ScNaAs2O7 (C2) by DFT-r2SCAN -> mean electron effective mass 0.57 m_e
InZnCsCl4 (P21/m) by r2SCAN+rVV10 -> mean electron effective mass 0.88 m_e
paramelaconite (Cu4O3) by DFT-r2SCAN -> mean electron effective mass 3.20 m_e
C10H16AgF6N4P (C2/c) by r2SCAN+rVV10 -> mean electron effective mass 1.10 m_e
Mo2CrS4 (C2/c) by DFT-HSE06 -> mean electron effective mass 2.70 m_e
SrTe3 (P-421m) by r2SCAN+rVV10 -> mean electron effective mass 0.45 m_e
Al2Se2IBr (Cm) by r2SCAN+rVV10 -> mean electron effective mass 0.43 m_e
Ag3NbTe4 (P-43m) by r2SCAN+rVV10 -> mean electron effective mass 1.10 m_e
PuRbS4 (P4/nbm) by DFT-r2SCAN -> mean electron effective mass 4.20 m_e
C11H9N5O8 (Cc) by r2SCAN+rVV10 -> mean electron effective mass 16.00 m_e
CdSbO2I (P21/m) by DFT-r2SCAN -> mean electron effective mass 0.51 m_e
Cu3HoPb2Sr2O8 (P21/c) by DFT-r2SCAN -> mean electron effective mass 0.94 m_e
Sr2PbO8H8 (P21/c) by DFT-r2SCAN -> mean electron effective mass 0.66 m_e
CrMn2NaCl8 (P2/m) by r2SCAN+U -> mean electron effective mass 1.20 m_e
Ba2Sb2O7 (Imma) by DFT-r2SCAN -> mean electron effective mass 0.35 m_e
C8H24N4O20P4 (P-1) by r2SCAN+rVV10 -> mean electron effective mass 17.00 m_e
InScZnTe3 (P21/m) by r2SCAN+rVV10 -> mean electron effective mass 0.57 m_e
C8H10N4O4 (P-1) by r2SCAN+rVV10 -> mean electron effective mass 5.00 m_e
IrInLaO6 (P-31c) by DFT-r2SCAN -> mean electron effective mass 2.40 m_e
NbBiSr2O6 (P4mm) by DFT-r2SCAN -> mean electron effective mass 2.60 m_e
La3WO6(BO3) (P63) by DFT-r2SCAN -> mean electron effective mass 5.10 m_e
ScAgBaTe3 (Cmcm) by r2SCAN+rVV10 -> mean electron effective mass 0.72 m_e
V4O7F5 (P1) by r2SCAN+U -> mean electron effective mass 2.10 m_e
Sr3B2O6 (R-3c) by DFT-r2SCAN -> mean electron effective mass 0.48 m_e
Al2Rb2P2S9 (Pmn21) by r2SCAN+rVV10 -> mean electron effective mass 1.50 m_e
ZrF4 (Ccce) by r2SCAN+rVV10 -> mean electron effective mass 4.30 m_e
Cd3As2O8 (P21/c) by DFT-r2SCAN -> mean electron effective mass 0.32 m_e
C10H14O3Se (P-1) by r2SCAN+rVV10 -> mean electron effective mass 15.00 m_e
PbRbBr3 (Cmcm) by r2SCAN+rVV10 -> mean electron effective mass 0.60 m_e
Y2(CN2)NBr (Cmmm) by DFT-r2SCAN -> mean electron effective mass 0.73 m_e
LuKP2O7 (P21/c) by DFT-r2SCAN -> mean electron effective mass 0.54 m_e
LaKSiS4 (P21/m) by r2SCAN+rVV10 -> mean electron effective mass 1.50 m_e